Computed values

At the r2SCAN shifted to the HSE06 gap level, AuCr2HS4 (P-6m2) shows a computed E_onset − Eg of 0.73 eV, a direct-transition absorption onset at α = 10 × 10⁴ cm⁻¹ of 3.06 eV, an α at 589 nm (direct transitions only) of 0.00 per μm and a photovoltaic efficiency limit of a 0.5 μm film from direct optical transitions of 3.6 %. At the DFT (r2SCAN) level, GaPd6Hf (P4/mmm) shows an interband part of Im ε(ω) at a photon energy of 3 eV of 16 and an interband part of Im ε(ω) at a photon energy of 5 eV of 8.4. According to DFT (r2SCAN), LaOTeS2 (P4/nmm) has an interband part of Im ε(ω) at a photon energy of 3 eV of 2.2 and an interband part of Im ε(ω) at a photon energy of 5 eV of 2.8. At the r2SCAN+U shifted to the HSE06 gap level, MnBi3O6 (Cmc2_1) shows a n∞ of 2.46, a high-frequency relative permittivity of 6.06, a real part of the complex refractive index at 589 nm of 2.74, a Δn(λ → ∞) of 0.129, a double refraction for 589 nm light of 0.200 and a direct-transition absorption onset at α = 1 × 10⁴ cm⁻¹ of 2.21 eV. At the DFT (r2SCAN) level, In3Ti5 (Cmmm) shows a bulk elastic modulus of 101 GPa. According to DFT (r2SCAN), Hf2Co3Ir (R-3m) has an interband part of Im ε(ω) at a photon energy of 3 eV of 18 and an interband part of Im ε(ω) at a photon energy of 5 eV of 9.4. According to r2SCAN + SOC, Ca2B8O15H2 (P-1) has a spin splitting of the valence band of 0.00 meV, a coefficient α of the SOC-induced valence-band spin splitting of 0.00 eV Å, a spin splitting of the conduction band of 0.00 meV and a SOC-induced spin-splitting parameter α (conduction band) of 0.00 eV Å. At the r2SCAN+rVV10 level, BiY2S (R-3m) shows a real part of the dielectric function at 633 nm of 4.7 and an ε″(633 nm) of 8.2. According to DFT (r2SCAN), Sn15La4Ca (P4/mmm) has a small-sphere absorption in water over the 400–700 nm range of 13 μm²/μm³ and a small-sphere absorption in water over the 700–1350 nm range of 2.5 μm²/μm³. According to DFT (r2SCAN), Zn2Mg3Ba2 (C2/m) has a 46 component of the elastic stiffness tensor in Voigt notation of 1.8 GPa. At the DFT (r2SCAN) level, In2Ni4ZrHf (P-6m2) shows a R at λ = 450 nm of 48 %, a R at λ = 550 nm of 45 %, a R at λ = 633 nm of 38 % and a R at λ = 650 nm of 39 %. At the DFT (r2SCAN) level, Rh4Ni5Fe4 (I4/m) shows an E_form of -0.10 eV atom⁻¹.